First-principles data

α-AlF3 (R-3c), interstitial Mg / DD-RSH-CAM (remark: a further charge may be stable; a lower state may be missing; the guest may have taken a host atom's site; this method missed its lab check) / lowest value of q among the stable charge states: 0.00 e
α-Si$_3$N$_4$ (P31c, trigonal), $\mathrm{Ta_{Si}}$ defect, substitutional on Wyckoff letter c (multiplicity 6), nitrogen coordination number 4, mean neighbour distance 1.74 Å / hybrid DFT (HSE06) (remark: the carriers may be the host's own; a charge may not be stable; this method missed its lab check) / lowest value of q among the stable charge states: -4 e
cuprite (Cu$_2$O), $\mathrm{Ta_{Cu}}$ defect / r²SCAN with HSE06 band edges (remark: a charge may not be stable; a further charge may be stable) / lowest value of q among the stable charge states: -2 e
α-quartz SiO2 (P3221), interstitial Al / DD-RSH-CAM (remark: a lower state may be missing; a charge may not be stable; a further charge may be stable; this method missed its lab check) / lowest value of q among the stable charge states: -3 e
zinc-blende Ge$_{0.5}$Si$_{0.5}$, $\mathrm{K_{Ge}}$ defect / hybrid DFT (HSE06) (remark: a further charge may be stable; a charge may not be stable) / lowest value of q among the stable charge states: -1 e
B$_4$C (Cm, monoclinic), $\mathrm{Al_{i}}$ defect / DD-RSH-CAM (remark: a lower state may be missing; a charge may not be stable; a further charge may be stable; this method missed its lab check) / lowest value of q among the stable charge states: -3 e
beta-MoSi$_2$ (P6$_2$22, hexagonal), $\mathrm{Se_{Si}}$ defect / hybrid DFT (HSE06) (remark: this method missed its lab check) / lowest value of q among the stable charge states: 0.00 e
ordered Hf$_{0.5}$Zr$_{0.5}$O$_2$ (Cmmm, orthorhombic), $\mathrm{C_{Zr}}$ defect / DD-RSH-CAM (remark: a further charge may be stable) / lowest value of q among the stable charge states: -2 e
AlSb (F-43m), interstitial Ru / hybrid DFT (HSE06) (remark: a lower state may be missing; a charge may not be stable; this method missed its lab check) / lowest value of q among the stable charge states: -2 e
diamond-cubic Ge (Fd-3m), Au on Ge's site / hybrid DFT (HSE06) (remark: a further charge may be stable; this method missed its lab check) / lowest value of q among the stable charge states: -1 e
2H-MoSe$_2$, $\mathrm{Si_{Se}}$ defect / hybrid DFT (HSE06) (remark: a further charge may be stable; a charge may not be stable) / lowest value of q among the stable charge states: -1 e
sinoite (Si$_2$ON$_2$), $\mathrm{As_{Si}}$ defect / r²SCAN with HSE06 band edges (remark: a charge may not be stable; the carriers may be the host's own; a further charge may be stable; this method missed its lab check) / lowest value of q among the stable charge states: -4 e
ferroelectric orthorhombic ZrO$_2$, $\mathrm{W_{Zr}}$ defect / hybrid DFT (HSE06) (remark: a charge may not be stable; the carriers may be the host's own; a further charge may be stable) / lowest value of q among the stable charge states: -4 e
wurtzite CdS, $\mathrm{Ru_{i}}$ defect / hybrid DFT (HSE06) (remark: a lower state may be missing; this method missed its lab check) / lowest value of q among the stable charge states: 0.00 e
tungstenite (WS$_2$) (P6$_3$/mmc, hexagonal), $\mathrm{Ru_{W}}$ defect / hybrid DFT (HSE06) (remark: a lower state may be missing) / lowest value of q among the stable charge states: -1 e
rhombohedral LaAlO3 (R-3c), interstitial Ti / DD-RSH-CAM (remark: a lower state may be missing; a further charge may be stable; this method missed its lab check) / lowest value of q among the stable charge states: 0.00 e